Simulation summary

CdI2-type SiS2 in P-3m1; HSE06+D3; net magnetic moment: 0.00 μB per atom
Ba(ClO3)2 (barium chlorate) in Fdd2, #43; HSE06; net magnetic moment: 0.00 μB per atom
Ti5As3 in Pnma, #62; r2SCAN+rVV10; net magnetic moment: 0.00 μB per atom
CaPt6Ga4 in P-6m2, #187; r2SCAN; net magnetic moment: 0.00 μB per atom